DFT results

Calculations on an O monovacancy (VO) in Li₂HfO₃ (space group C2/c) (Wyckoff site 8f, x = 0.23, y = 0.42, z = 0.51) with DD-RSH-CAM (remark: further charges may be stable) yield an E(+/2+) - E_VBM of 4.88 eV, an E_CBM - E(+/2+) of 2.80 eV, an E(0/+) - E_VBM of 5.61 eV, an E_CBM - E(0/+) of 2.06 eV, an E(2-/0) - E_VBM of 7.03 eV and an E_CBM - E(2-/0) of 0.64 eV.
With r2SCAN with HSE06 band edges, we obtain for Si on Sb's site in PbSb2O6-type CaSb2O6 (space group P-31m) (remark: further charges may be stable) an E(-/0) - E_VBM of 2.06 eV and an E_CBM - E(-/0) of 2.73 eV.
Calculations on a Cu monovacancy (VCu) in La₃CuGeSe₇ (space group P6₃) with HSE (remark: further charges may be stable) yield an E(0/+) - E_VBM of 0.12 eV, an E_CBM - E(0/+) of 2.03 eV, an E(-/0) - E_VBM of 0.17 eV and an E_CBM - E(-/0) of 1.97 eV.
With HSE, we obtain for a Sb-for-Sn substitution (SbSn) in Cu₂MgSnS₄ (space group I4̄2m) an E(0/+) - E_VBM of 0.76 eV, an E_CBM - E(0/+) of 0.71 eV, an E(-/0) - E_VBM of 1.36 eV and an E_CBM - E(-/0) of 0.12 eV.
Calculations on an As monovacancy (VAs) in LiBaAs (space group P6̄m2) with r2SCAN+rVV10 with HSE06 band edges (remark: further charges may be stable) yield an E(+/2+) - E_VBM of 0.70 eV, an E_CBM - E(+/2+) of 0.52 eV, an E(0/+) - E_VBM of 1.22 eV and an E_CBM - E(0/+) of 0.01 eV.
Calculations on an interstitial H atom (Hᵢ) in Ba₂MgAs₂ (space group Cmc2₁) with r2SCAN+rVV10 with HSE06 band edges yield an E(-/+) - E_VBM of 0.72 eV and an E_CBM - E(-/+) of 0.74 eV.
With r2SCAN+rVV10 with HSE06 band edges, we obtain for O on S's site in Ge2P2S6 (space group Pc) (site 2a at 0.2 0.07 0.34) an E(0/2+) - E_VBM of 0.41 eV, an E_CBM - E(0/2+) of 2.48 eV, an E(2-/0) - E_VBM of 2.19 eV and an E_CBM - E(2-/0) of 0.70 eV.
With HSE, we obtain for S on Cl's site in Tm4O4(BO3)Cl (space group P21/c) (remark: further charges may be stable; 4f levels left out) an E(+/3+) - E_VBM of 1.14 eV, an E_CBM - E(+/3+) of 5.39 eV, an E(0/+) - E_VBM of 1.91 eV, an E_CBM - E(0/+) of 4.62 eV, an E(-/0) - E_VBM of 2.04 eV and an E_CBM - E(-/0) of 4.49 eV.
Calculations on an O monovacancy (VO) in SrNb₄O₁₁ (space group P6₃22) (atomic position 12i: 0.06, 0.44, 0.65) with DD-RSH-CAM (remark: further charges may be stable) yield an E(+/2+) - E_VBM of 4.39 eV and an E_CBM - E(+/2+) of 0.71 eV.
Calculations on a vanadium-for-Zn substitution in Ag₂ZnIn₂S₅ (space group Cm) with HSE yield an E(0/+) - E_VBM of 0.90 eV and an E_CBM - E(0/+) of 0.34 eV.
With r2SCAN with HSE06 band edges, we obtain for a Sr antisite on the Mg site (SrMg) in Sr₂MgTeO₆ (space group C2/m) an E(0/+) - E_VBM of 0.74 eV and an E_CBM - E(0/+) of 3.84 eV.
With DD-RSH-CAM, we obtain for an interstitial H atom (Hᵢ) in Cd₃SiO₅ (space group P4/nmm) an E(0/+) - E_VBM of 3.71 eV and an E_CBM - E(0/+) of 0.02 eV.
Calculations on N on O's site in Ca3(BO3)2 (space group R-3c) with HSE yield an E(+/2+) - E_VBM of 0.45 eV, an E_CBM - E(+/2+) of 6.31 eV, an E(0/+) - E_VBM of 0.87 eV, an E_CBM - E(0/+) of 5.89 eV, an E(-/0) - E_VBM of 2.77 eV and an E_CBM - E(-/0) of 3.98 eV.
With HSE, we obtain for interstitial H in Cu2B2SeS3 (space group C2) an E(-/+) - E_VBM of 0.88 eV and an E_CBM - E(-/+) of 1.69 eV.
With r2SCAN+rVV10 with HSE06 band edges, we obtain for a Te monovacancy (VTe) in Hg₃TeS₂ (space group Cc) (remark: further charges may be stable) an E(+/2+) - E_VBM of 0.11 eV, an E_CBM - E(+/2+) of 0.01 eV, an E(0/+) - E_VBM of 0.12 eV and an E_CBM - E(0/+) of 0.00 eV.
Calculations on an O monovacancy (VO) in Y₃AlO₆ (space group Cmc2₁) (Wyckoff 8b, (x, y, z) = (0.16, 0.02, 0.27)) with r2SCAN with HSE06 band edges yield an E(+/2+) - E_VBM of 3.36 eV, an E_CBM - E(+/2+) of 2.71 eV, an E(0/+) - E_VBM of 4.36 eV, an E_CBM - E(0/+) of 1.71 eV, an E(-/0) - E_VBM of 5.53 eV and an E_CBM - E(-/0) of 0.55 eV.